Ag2Cu3Al5 (space group Cm), -1.6% biaxial strain in the (100) plane
functional: PET-OMAD-S (machine-learned potential)
energy relative to the unstrained cell: 4.311 meV/atom
mean in-plane stress, positive in tension: -2.885 GPa

BiSbSe3, freestanding sheet
functional: r2SCAN+rVV10
calculated smallest direct gap: 1.275 eV

FeIrSr (space group #74)
functional: r²SCAN
bulk modulus: 105 GPa

BiLuMg2O6 (space group #146)
functional: mBJ
remark: doubtful
hole mass (harmonic mean over directions): 3.715 m_e

C6H10N22O4 (space group #2)
functional: HSE12s
calculated smallest direct gap: 4.073 eV

Ni7FeB4 (space group #35), [001], [010] shear strain component = +4.5%
functional: r²SCAN
net moment: 0.23 μB/atom

MgCd2Sn2O5 (space group Cm)
functional: HISS
calculated smallest direct gap: 2.678 eV
hole mass (harmonic mean over directions): 1.105 m_e

Ni5Si (space group #189)
functional: r²SCAN
volume: 10.4 Å³/atom

Cs3TeO3F3 (space group R3)
functional: r2SCAN+D3(BJ)
remark: doubtful: it includes the strain energy of another functional's geometry
energy of formation: -2.22 eV/atom

ordered CuInSe1.75S0.25 (space group #44), uniaxial [010] strain of -1.2%
functional: r²SCAN
lattice constant a: 8.190 Å
lattice constant b: 8.105 Å
lattice constant c: 11.59 Å
density: 5.607 g/cm³
mean distance to the nearest neighbour: 2.428 Å
shortest distance from In to its first shell of neighbours: 2.533 Å

Pt7Ta (space group #139)
functional: PBEsol
density: 21.07 g/cm³
mean distance to the nearest neighbour: 2.750 Å
lattice constant a: 3.941 Å
lattice constant c: 15.69 Å
mean distance from the Pt site to its 12 nearest neighbours: 2.787 Å

ZnHg5S4Te2 (space group #156)
functional: PBEsol
density: 7.366 g/cm³
mean distance to the nearest neighbour: 2.555 Å
lattice constant a: 4.237 Å
lattice constant c: 21.05 Å
mean distance from the Hg site to its 4 nearest neighbours: 2.646 Å

Hg6S2SeTe3 (space group #156)
functional: PET-OMat-S (machine-learned potential)
bulk modulus: 38 GPa

SO2 (space group #41), uniaxial [100] strain of +1.6%
functional: HSE06+D3
calculated smallest direct gap: 5.187 eV
median energy of the optical transitions: 11.69 eV

ZnPb5Se6 (space group #12), ε = +3% along [001], all other strain components zero
functional: LDA
calculated smallest direct gap: 0.606 eV

ordered Zr0.5Ti0.5O2 (space group #47), uniaxial [010] strain of +1.2%
functional: rigid-ion Morse (force field)
energy relative to the unstrained cell: 2.293 meV/atom
uniaxial stress, positive in tension: 5.127 GPa